DFT results

- (100)-oriented CCsNSe surface (Pnma), 12.1 Å film: BLYP ionization energy 5.11 eV
- PbBiO2Cl (Cmcm), (110) surface, 5.1 Å film: LDA ionization energy 5.81 eV
- (001)-oriented monoclinic wolframite-type copper(II) tungstate surface, 10.0 Å film: HSE06 (remark: not the ground state) ionization energy 8.71 eV
- (11$\bar{2}$0)-oriented ordered YAs$_{0.5}$Sb$_{0.5}$ surface (P6$_3$/mmc), 4.2 Å film: r²SCAN ionization energy 5.14 eV
- (11$\bar{2}$0)-oriented AsHgSb surface (R3m), 9.7 Å film: HSE06 ionization energy 4.42 eV
- S$_4$Se$_2$Sn$_3$, Vac$_\text{Sn}^{0}$ defect in a sheet, 36-atom cell: HSE06 (remark: doubtful) ionization energy 6.46 eV
- (010)-oriented AlBInSb$_3$ surface (Imm2), 4.2 Å film: r2SCAN+D3(BJ) ionization energy 4.54 eV
- (100)-oriented ordered BaSe$_{0.5}$Te$_{0.5}$ surface (Pmmn), 11.9 Å film: SCAN ionization energy 4.03 eV
- (0001)-oriented Te$_4$W$_3$ surface (R$\bar{3}$), 7.8 Å film: HSE06 ionization energy 4.74 eV
- (100)-oriented AgBaNaSe$_4$Sn surface (I$\bar{4}$), 11.1 Å film: HSE06 ionization energy 6.18 eV
- (100)-oriented layered perovskite strontium orthotitanate surface, 7.7 Å film: HSE06 ionization energy 4.79 eV
- BeAg2I4 (I-42m), (101) surface, 5.6 Å film: SCAN+rVV10 ionization energy 6.21 eV
- (11$\bar{2}$0)-oriented LiLuTe$_2$ surface (P$\bar{3}$m1), 4.2 Å film: LDA ionization energy 5.87 eV
- LiTlSe2 (I-42d), (110) surface, 4.2 Å film: r²SCAN ionization energy 6.06 eV
- (001)-oriented Br$_{10}$CoY$_6$ surface (P$\bar{1}$), 8.4 Å film: HISS ionization energy 4.38 eV
- (001)-oriented ordered Sn$_{0.5}$Ge$_{0.5}$O$_2$ surface (C2/m), 22.3 Å film: HSE06 ionization energy 9.49 eV
- (100)-oriented tetragonal double perovskite barium yttrium tantalate surface, 5.9 Å film: r²SCAN ionization energy 5.03 eV
- (11$\bar{2}$0)-oriented Ba$_3$PoSe$_2$ surface (P$\bar{3}$m1), 9.5 Å film: r²SCAN ionization energy 3.98 eV
- InSnTe (R$\bar{3}$m), 2D sheet, 2 layers: SG4 ionization energy 4.58 eV
- (001)-oriented CaS$_2$Sn surface (P4/nmm), 11.4 Å film: PBEsol ionization energy 4.14 eV
- Cu3O2F2 (P21/c), (010) surface, 12.0 Å film: HSE06 ionization energy 7.01 eV
- (11$\bar{2}$0)-oriented alpha-gallia surface, 7.5 Å film: HISS ionization energy 8.88 eV
- BaScAuS3 (P21/m), (010) surface, 5.9 Å film: r²SCAN ionization energy 4.71 eV
- WSTe (R3m), sheet, 1 layer: MGGAC (remark: doubtful) ionization energy 6.13 eV